| Crystal | Space group | System | Theory | Remark | Result |
|---|---|---|---|---|---|
| adsorbate-free Ru(0001) | - | C atom (in C6H14NSi; bonded to H, N and 2 C; one of 2 alike) of reacted SiH3(NiPr2) (split into C6H14NSi (on Ru) and 3 × H (on Ru)), surface concentration Γ = 0.99 nm⁻² | r²SCAN ΔSCF on r²SCAN+rVV10 geometries | its lab check passed, but had no case like this; other products may be lower; the hole is probably overscreened in this small cell; a charge-transfer final state, so the main line may lie higher | C 1s binding energy (referenced to the Fermi level, calibrated to one measured line) 285.82 eV |
| clean tungsten (110) surface | - | reaction Si2Cl6 → Si2Cl5* + Cl*, in-plane cell area 1.13 nm², pressure of the gas 10 Pa | transition-state theory on rev-vdW-DF2//r²SCAN+rVV10 | this method missed its lab check on sticking probabilities; a lower, reacted state exists; with estimated vibrations | log10 of the rate constant from the adsorbed state in s⁻¹ at 250 °C 11.1 |
| Sn-doped InGaZnO4 (R3m, 6.25% of In sites, 7.7×10²⁰ cm⁻³) | - | gallium and zinc occupying different crystal layers, neutral dopant superlattice, r2SCAN cell parameters of the undoped host, SOC excluded | TASK on r²SCAN geometries | not checked against measurements | doping-induced valence band edge shift (aligned at the host cores) 0.006 eV; band-unfolding weight of the VBM state 100 %; percentage contribution of tin to the valence band maximum (VBM) 0.0 %; doping-induced conduction band edge shift (aligned at the host cores) -0.113 eV; remaining spectral weight at the bottom of the conduction band 99 %; Sn-projected weight of the conduction-band edge 2.8 % |
| the gas-phase dissociative ionization e⁻ + HfCpH3 → HfCpH2⁺ + H + 2 e⁻ | - | - | B2GP-PLYP-D3(BJ)//ωB97X-D3(BJ) | not checked against measurements | thermochemical onset at 0 K 9.62 eV |
| bare (110) surface of rutile SnO2 | - | surface Sn atom (bonded to 5 O; 1.6 Å below the surface's top heavy atom; one of 6 alike) | r²SCAN on r²SCAN+rVV10 geometries | less sure, as electrons probably drifted into a level that the hole pulls down | Sn Bader charge (core-hole state, incl. hole charge) 2.73 e |
| gaseous SiF(OMe)2 | - | name: fluorodimethoxosilicon | ωB97M-V without VV10//ωB97X-D3(BJ) | not checked against measurements | static electronic polarizability (α_xx + α_yy + α_zz)/3 9.21 Å3 |
| the reaction Ni(cyclo[C(CHCH3)CHCHCHCH])* → Ni* + cyclo[C(CHCH3)CHCHCHCH]* on Ni(111) | - | - | harmonic transition-state theory on RPBE//rev-vdW-DF2 | - | log₁₀ of the forward rate constant k_f (s⁻¹) at 200 °C 8.2; log₁₀ of the forward rate constant k_f (s⁻¹) at 300 °C 8.9; log₁₀ of the forward rate constant k_f (s⁻¹) at 400 °C 9.4; common logarithm of the rate constant of the back reaction in s⁻¹ per site, at 300 °C and unit coverages 8.9 |
| β-ZrF4(100) slab | - | reaction Zr* + 4 F* + 3 Si(CH3)3(OCH3)(g) → Zr vacancy + ZrF(OCH3)3(g) + 3 SiF(CH3)3(g) at a top Zr atom (originally bonded to 6 F), in-plane supercell area: 1.54 nm2 | RPBE//r²SCAN+rVV10 | r2SCAN+rVV10 missed its lab check on which materials etch | overall reaction energy, normalized per atom removed 0.30 eV |
| AlTiN2 | I41/amd | F diffusing interstitially, at rest F takes a site of N and pushes that atom out, at the highest saddle for diffusion in three dimensions, F next to 1 Al and 1 Ti and 2 N | DFT (r2SCAN) | - | shortest F-Al interatomic distance 1.62 Å; shortest F-Ti interatomic distance 1.92 Å; shortest F-N interatomic distance 2.02 Å; F offset from the nearest ideal Al position 1.08 Å; F jump distance 2.15 Å |
| defect complex of an oxygen vacancy and an added hydrogen atom near the a-SiO2/a-InGaZnO4 heterointerface | - | d_int = 1.3 Å (in a-InGaZnO4, from interface #1) | hybrid DFT (HSE06) | one site in one model; the passivant doesn't stay bonded at the defect | net spin magnetic moment in charge state +3 0.00 Bohr magnetons; shortest bond distance from the H atom, to a neighbouring O, charge state +3 0.978 Å; intrinsic atomic orbital (IAO) partial charge of H in charge state +3 0.38 e |
| reaction Ir(MeCp)(cod)* → Ir(MeCp)* + cod* on Ir(211) | - | cod: 1,5-cyclooctadiene | harmonic transition-state theory on r²SCAN+rVV10//rev-vdW-DF2 | the same calculation in rev-vdW-DF2 missed its lab check on barriers; DFT didn't follow the whole path; an earlier saddle may be higher | log₁₀ of the forward rate constant k_f (s⁻¹) at 200 °C 6.3; log₁₀ of the forward rate constant k_f (s⁻¹) at 300 °C 7.6; log₁₀ of the forward rate constant k_f (s⁻¹) at 400 °C 8.5; common logarithm of the rate constant of the back reaction in s⁻¹ per site, at 300 °C and unit coverages -7.5; log10 of the reactive sticking probability at 300 °C 0.0 |
| SiO2/Si(111) stack | - | O atom (bonded to 2 Si at 1.59 to 1.60 Å with an angle of 141°; 5.9 Å into the amorphous SiO2 from the interface) in a stack | PBEsol ΔSCF on HSE06 geometries | atoms' shifts narrowly missed their lab check; one small model of the interface | O 1s binding energy shift relative to the average inside the amorphous SiO2 -0.14 eV; initial-state contribution to the O 1s core-level shift relative to the mean line inside the amorphous SiO2 -0.18 eV; final-state (relaxation) component of the O 1s chemical shift referenced to the mean peak position inside the amorphous SiO2 0.04 eV |
| otherwise H-saturated Si(110) surface | - | band of the bend of SiH bonded to three Si (4 modes per cell) at the reacting site after the step SiH2Cl2(g) → SiH2Cl* + Cl* (at two bonded surface atoms (bare Ge and bare Ge)), slab model with a cell area of 1.3 nm² | DFT-PBEsol | the product may have lower forms | ω_harm (intensity-weighted mean) 585 cm-1 |
| splitting of a free IrF3(OH) molecule into neutral IrF2(OH) and F fragments | - | - | PBE0-D3(BJ)//ωB97X-D3(BJ) | not checked against measurements | bond strength (BDE, 0 K) 3.75 eV |
| amorphous indium gallium zinc oxide with an atomic ratio of In:Ga:Zn = 1:1:4 | - | Zn atom (bonded to 4 O at 1.90 to 2.07 Å), quenched sample no. 3, free of defects | LAK on r²SCAN geometries | such values missed their lab check; a learned potential made the glass; the sign means little, as η is near 1 | ⁶⁷Zn quadrupolar coupling constant C_Q -22.0 MHz |
| CF2CCHCCF adsorbate on the aluminum-terminated (001) face of θ-CuAl2 | - | - | rev-vdW-DF2 | this method missed its lab check on binding energies | G_ads (harmonic), 10 Pa, 200 °C -2.97 eV; G_ads (harmonic), 10 Pa, 300 °C -2.64 eV; G_ads (harmonic), 10 Pa, 400 °C -2.32 eV |